r2SCAN meta-GGA run on NbTa3GeC3S(100) slab in C2/m finished: r2SCAN molecular adsorption energy of H2O = -0.14 eV
r2SCAN meta-GGA run on TiV2Au2C2 in R-3m, (0001) surface finished: r2SCAN molecular adsorption energy of H2O = -0.24 eV
r2SCAN meta-GGA run on AlRe3Hf2(0001) slab in P6_3/mmc finished: r2SCAN molecular adsorption energy of H2O = -1.23 eV
r2SCAN meta-GGA run on Mn8Ir9Au5Al4 in Amm2, (001) surface finished: r2SCAN molecular adsorption energy of H2O = -0.24 eV
r2SCAN meta-GGA run on Hg4Cs(103) slab in I4/mmm finished: r2SCAN molecular adsorption energy of H2O = -0.43 eV
r2SCAN meta-GGA run on Pt9Ni3Co2(001) slab in P2/m finished: r2SCAN molecular adsorption energy of H2O = -0.23 eV
r2SCAN meta-GGA run on Au2Hf3C2(0001) slab in R-3m finished: r2SCAN molecular adsorption energy of H2O = -0.27 eV
r2SCAN meta-GGA run on TlSbTe2 in R-3m, (10-17) surface finished: r2SCAN molecular adsorption energy of H2O = -0.30 eV